Simulation summary

With r2SCAN+rVV10, we obtain for Mo(CO)6/a-SiO2 (dried surface, strained exposed Si, 1.4 free OH nm⁻²) (adsorbed without dissociation, 0.69/nm²) (remark: one small patch, and a learned potential made the glass; the surface is metastable, as it has a lower form) a Bader charge on the adsorbate (net, positive for electron loss) of -0.01 e and an adsorption-induced vacuum level shift of 0.06 eV.
Calculations on an interstitial aluminum atom (Al_i) in rhombohedral LiNbO3 (R3c, #161) (atoms exchanged with reservoirs of the pure elements) with HSE06 (remark: a lower state may be missing; the guest may have taken a host atom's site; not checked against measurements) yield a formation energy ΔEf with the Fermi level at the center of the bandgap of -5.41 eV, a most stable charge state with the Fermi level at midgap of 3 e, a defect formation energy at the valence band maximum (q = +3) of -13.26 eV, a defect formation energy at the valence band maximum (q = +2) of -8.85 eV and a defect formation energy at the valence band maximum (q = +1) of -3.86 eV.
Calculations on the molecular H2 interstitial defect in amorphous InZnO (In/Zn = 1/3) (mean for sites next to voids, Fermi energy at the conduction band edge, with respect to gaseous H2) with HSE06 (relaxed in HSE06) (remark: a learned potential made the glass; not checked against measurements) yield a defect formation energy (DFE) for q = 0, H2 in molecular form of 0.45 eV.
With DD-PBE0 on HSE06 geometries, we obtain for interstitial Ta in diamond cubic Si (Fd-3m) (charge +2, spin 3/2, about Td symmetry, nucleus: Ta with 10 Si at 2.49 to 2.79 Å, part of the defect and with the most spin) (remark: sensitive to the k-mesh) a spin-up minus spin-down electron count in the atom's Voronoi cell of 0.901 electrons.